Simulation summary

Compound & Space group & Theory & Atomic volume [A^3/atom] \\
\hline
TeP$_{2}$O$_{6}$F$_{2}$ & P$\bar{3}$ & r2SCAN+D3(BJ) & 14.2 \\
NbMo2AlC2 & P63/mmc & r2SCAN & 12.7 \\
Nb$_{3}$VS$_{10}$ & Pm & rVV10 & 23.1 \\
Sc$_{3}$CoIrSn & I4/mmm & PBEsol & 17.8 \\